[PET-OMat-S (machine-learned potential)] Sn₂GeSeTe₂ (space group P3m1): lowest optical phonon at the zone centre (negative if imaginary) = 43.40 cm⁻¹
[PET-OMat-S (machine-learned potential)] InScY₂N₄ (space group P4mm): lowest optical phonon at the zone centre (negative if imaginary) = -29.57 cm⁻¹
[rev-vdW-DF2] CoFeTe₂ (space group P4̄m2): lowest optical phonon at the zone centre (negative if imaginary) = 90.48 cm⁻¹
[PBEsol] HfZrCN (space group P3m1): lowest optical phonon at the zone centre (negative if imaginary) = 163.9 cm⁻¹
[LDA] NiMnS₂ (space group R3̄m): lowest optical phonon at the zone centre (negative if imaginary) = 97.90 cm⁻¹
[PET-OMAD-S (machine-learned potential)] Sn₂Cu₂Ag (space group C2/m): lowest optical phonon at the zone centre (negative if imaginary) = 31.45 cm⁻¹
[PET-OMat-S (machine-learned potential)] Cd₅S₃SeTe (space group R3m): lowest optical phonon at the zone centre (negative if imaginary) = 24.69 cm⁻¹
[PET-OMAD-S (machine-learned potential)] Sn₂SiGe₃ (space group Imm2): lowest optical phonon at the zone centre (negative if imaginary) = 51.80 cm⁻¹
[PBEsol] Bh-ordered PtCo: lowest optical phonon at the zone centre (negative if imaginary) = 143.6 cm⁻¹
[SevenNet-l3i5 (machine-learned potential)] InTlP₂ (space group R3m): lowest optical phonon at the zone centre (negative if imaginary) = 51.70 cm⁻¹
[PBE+D3(BJ)] Sn₅MgO₆ (space group Cm): lowest optical phonon at the zone centre (negative if imaginary) = 41.46 cm⁻¹
[PET-OMAD-S (machine-learned potential)] MgCaC₂N₄ (space group C2/m): lowest optical phonon at the zone centre (negative if imaginary) = 168.1 cm⁻¹
[PBE] Ta2W2Mo (space group I4mm): lowest optical phonon at the zone centre (negative if imaginary) = 94.13 cm⁻¹
[PBEsol] ScInN2 (space group P4/mmm): lowest optical phonon at the zone centre (negative if imaginary) = 150.6 cm⁻¹
[SevenNet-l3i5 (machine-learned potential)] SnMgAs₂ (space group R3m): lowest optical phonon at the zone centre (negative if imaginary) = 50.56 cm⁻¹
[PET-OMat-S (machine-learned potential)] CaLa5 (space group C2/m): lowest optical phonon at the zone centre (negative if imaginary) = 28.61 cm⁻¹